Calculated properties

formula	system	functional	remark	result
interstitial-type C defect near the boundary of non-crystalline Al2O3 on non-crystalline InGa3Zn2O8	0.8 Å into the amorphous InGa3Zn2O8 from interface 2, bonded to 1 Ga + 2 O at charge +2, bonded to 1 Ga + 1 In + 1 O at charge 0	r²SCAN	one site in one model; one charge is only metastable; the glass itself may hold the carrier; includes a wider rearrangement of the stack; the same calculation in HSE06 missed its lab check	(+2/0) charge transition level above the VBM of amorphous InGa3Zn2O8 2.56 eV
interstitial O near the interface of amorphous HfO2 on amorphous InGa3Zn2O8	1.0 Å into the amorphous InGa3Zn2O8 from interface 2, bonded to 1 Hf + 1 In + 2 O at charge +2, bonded to 2 Hf + 1 In at charge -2	HISS	one site in one model; the same calculation in HSE06 missed its lab check	(+1/0) charge transition level above the VBM of amorphous InGa3Zn2O8 1.42 eV